Calculated properties

## La5Ga4Al (P4/mmm), neutral Ga vacancy (site 1 of 2), 40-atom cell, from the pure elements
r2SCAN+D4+SOC results
energy of formation: 1.4 eV

## WIrRh2 (Amm2, no. 38), neutral Ir-on-W antisite (Ir_W) (site 2 of 2), 32-atom cell, from the pure elements
r2SCAN+SOC results
remark: doubtful: it includes the strain energy of another functional's geometry
energy of formation: 1.6 eV

## Ta4WTe10 (Cm, no. 8), neutral Te-site vacancy (V_Te) (site 10 of 10), 45-atom cell, from the pure elements
MACE-MPA-0 (machine-learned potential) results
remark: doubtful: it includes the strain energy of another functional's geometry
energy of formation: 2.1 eV

## CaLa9Y2 (P4/mmm, no. 123), neutral interstitial Y (Y_i), 24-atom cell, from the pure elements
PBEsol results
energy of formation: 1.4 eV

## Ca2Au4AgAl3 (P-4m2, no. 115), neutral O at an interstitial site (O_i), 30-atom cell, from the pure elements
r2SCAN results
energy of formation: -3.6 eV

## SnGe2C (P-6m2, no. 187), neutral Sn-site vacancy (V_Sn), 32-atom cell, from the pure elements
PBEsol results
energy of formation: 3.5 eV

## Ga3Al3N5P (Pm, no. 6), neutral N-site vacancy (V_N) (site 4 of 5), 24-atom cell, from the pure elements
PBEsol results
energy of formation: 3.0 eV

## alpha-Li7VN4, neutral vanadium-site vacancy (v_V), 48-atom cell, from the pure elements
PET-OMat-S (machine-learned potential) results
energy of formation: 11.6 eV

## Ru4Zn2GaGe (P4/mmm), neutral Ga vacancy, 32-atom cell, from the pure elements
PET-OMat-S (machine-learned potential) results
energy of formation: 3.6 eV

## AlBN2 (P-4m2), neutral N vacancy (next to 2 Al and 2 B), 32-atom cell, from the pure elements
MACE-MPA-0 (machine-learned potential) results
energy of formation: 4.3 eV

## AgAuCl4, neutral Cl-on-Au antisite (Cl_Au) in a sheet, 36-atom cell, from the pure elements
r2SCAN+D3(BJ)-ATM results
remark: doubtful: it includes the strain energy of another functional's geometry
energy of formation: 2.6 eV

## MgSc2Au4Al (R-3m, no. 166), neutral Mg-site vacancy (V_Mg), 32-atom cell, from the pure elements
HSE06 results
remark: doubtful: it includes the strain energy of another functional's geometry
energy of formation: 1.9 eV

## ordered ScSe0.5S0.5 (R3m, no. 160), neutral C at an interstitial site (C_i), 52-atom cell, from the pure elements
PET-MAD-S 1.6 (machine-learned potential) results
energy of formation: 2.9 eV

## TaNbMoAl9 (Cm, no. 8), neutral Al-site vacancy (V_Al) (next to 8 Al, 3 Mo and 1 Ta), 36-atom cell, from the pure elements
PBEsol results
energy of formation: 1.3 eV

## Pt2NiCu5 (Pbam, no. 55), neutral Pt-on-Ni antisite (Pt_Ni), 32-atom cell, from the pure elements
HSE06 results
remark: doubtful: it includes the strain energy of another functional's geometry
energy of formation: -0.3 eV

## Co2NiAgAl4 (Cmmm, no. 65), neutral Al-on-Ni antisite (Al_Ni), 32-atom cell, from the pure elements
TM results
remark: doubtful: it includes the strain energy of another functional's geometry
energy of formation: 1.8 eV

## HgSnS (P-1, no. 2), neutral Hg-on-Sn antisite (Hg_Sn), 36-atom cell, from the pure elements
PBEsol results
energy of formation: 0.6 eV

## LaZr2Ir2 (I4/mmm, no. 139), neutral Zr-site vacancy (V_Zr), 25-atom cell, from the pure elements
PET-MAD-S 1.6 (machine-learned potential) results
energy of formation: 2.4 eV

## Sr2MnS2F2 (P-4m2), neutral Mn-on-Sr antisite, 28-atom cell, from the pure elements
HSE06 results
remark: doubtful: it includes the strain energy of another functional's geometry
energy of formation: 3.5 eV

## MgB2C2 (Pnnm, no. 58), neutral C-on-B antisite (C_B), 60-atom cell, from the pure elements
HSE06 results
remark: doubtful: it includes the strain energy of another functional's geometry
energy of formation: 1.9 eV

## ZnTiNb2O8 (P2, no. 3), neutral Ti-on-Nb antisite (Ti_Nb) (6-fold site), 24-atom cell, from the pure elements
HSE06 results
remark: doubtful: it includes the strain energy of another functional's geometry
energy of formation: 1.5 eV

## Ga3Al4P2As5 (R3m, no. 160), neutral Al-on-Ga antisite (Al_Ga) (site 1 of 3), 56-atom cell, from the pure elements
HSE06 results
remark: doubtful: it includes the strain energy of another functional's geometry
energy of formation: -0.3 eV

## Ca2VN3 (Cmc2_1, no. 36), neutral N-site vacancy (v_N) (5-fold site), 36-atom cell, from the pure elements
HSE06 results
energy of formation: 3.0 eV

## ordered Mg0.5Zn0.5O (C222, no. 21), neutral Zn-site vacancy (V_Zn) (site 1 of 2), 24-atom cell, from the pure elements
HSE06 results
energy of formation: 6.5 eV